Formula; Case; Functional; Remark; Doping-induced shift of the lowest sublevel of the split valence band edge [eV]; Spectral weight of the lowest VBM-derived level [%]; Ev(doped) − Ev(undoped) for the second-lowest sublevel of the split edge [eV]; SW of the 2nd-lowest VBM sublevel [%]
Si-doped AlAs (F-43m, 6.8×10²⁰ cm⁻³, 3.12% of As sites substituted); periodically repeated neutral dopants, lattice constants fixed at the undoped r2SCAN values, no SOC; r2SCAN; not checked against measurements; -0.405; 14; 0.160; 85